TaN/a-Al2O3/TaN metal–insulator–metal (MIM) stack with (001) electrode faces, interface (2) | DFT (r2SCAN) (remark: one small model of the interface; the same calculation in HSE06 failed its lab check on electron barriers) | barrier for holes between the metal Fermi level and the oxide valence band edge 3.72 eV
a stack of amorphous HfO2 between TiN(001) electrodes, interface 1 | DFT (PBEsol) (remark: one small model of the interface; the same calculation in HSE06 failed its lab check on electron barriers) | barrier for holes between the metal Fermi level and the oxide valence band edge 2.97 eV
stack of monoclinic HfO2(010) between Mo(110) electrodes with 5.6 more O per nm², interface (1) | DFT (PBEsol) (remark: one small model of the interface; the same calculation in HSE06 failed its lab check on electron barriers) | barrier for holes between the metal Fermi level and the oxide valence band edge 2.92 eV